Calculated properties

crystal, system, theory, remark, E_B(Ta 4f7/2) − E_B(substrate Ta 4f7/2) [eV], "Ta 4f7/2 XPS shift due to initial-state effects, measured from the substrate's own peak [eV]", Ta 4f7/2 core-level shift from the substrate line (final-state part only) [eV]
"bare, distorted (100) surface of cubic TaN", "surface Ta atom (bonded to 5 N, and to Sn of the adsorbate; 0.6 Å below the adsorbate-free surface's top heavy atom) beside reacted SnCl4 (split into Cl2Sn (on Ta) and 2 × Cl (on Ta)), adsorbed at a surface density of 0.65 × 10¹⁴ per cm²", r2SCAN ΔSCF on r2SCAN+rVV10 geometries, "its lab check passed, but had no case like this; the thin slab distorts; the surface is metastable, as it has a lower form; the slab is probably too thin, so it may be 0.4 eV off; other products may be lower", -0.55, -0.68, 0.13